Calculated properties

CF3COOH adsorbed on α-cristobalite SiO2(101) with 2.4 OSiMe3 and 2.4 OH per nm², coverage 0.61 per nm², intact by r2SCAN+rVV10 (remark: distant slab atoms move, so it may depend on the cell's size; one of several forms of this termination; at best metastable, as a reacted form is lower in r2SCAN+rVV10) => shortest O-H···O hydrogen bond length, from the adsorbate's H to the acceptor 1.63 Å, maximum change in O–H bond length upon adsorption 0.035 Å, maximum change in C–O bond length upon adsorption -0.030 Å, maximum change in C–F bond length upon adsorption 0.012 Å
NMe3 adsorbed on Si(100)-(2×1), with one OH and one H on each dimer, and every OH on the same side of the row, coverage 0.85 per nm², intact by r2SCAN+rVV10 => min. d(H···N), H-bond with surface O-H as the donor 1.56 Å, maximum change in C–N bond length upon adsorption 0.013 Å
HfCp(NMe2)3 adsorbed on β-Si3N4(0001) with 6.0 NH2 and 6.0 NH per nm², undissociated, 0.67 molecules/nm² by r2SCAN+rVV10 => d_min(H···N) for N-H···N hydrogen bonds donated by the surface 2.31 Å, maximum change in Hf–C bond length upon adsorption -0.018 Å, maximum change in Hf–N bond length upon adsorption 0.016 Å
CO2 adsorbed on TiN(111), with a full layer of O in the places of the next N, and H on one O in three, coverage 1.08 per nm², intact by r2SCAN+rVV10 (remark: an idealized termination) => d_min(H···O) for O-H···O hydrogen bonds donated by the surface 2.04 Å, maximum change in C–O bond length upon adsorption 0.000 Å
hydroxylated α-Al2O3(0001) (15.3 bridging OH per nm²) with adsorbed Cr(CO)6, undissociated, 0.73 molecules/nm² by r2SCAN+rVV10 => d_min(H···O) for O-H···O hydrogen bonds donated by the surface 2.19 Å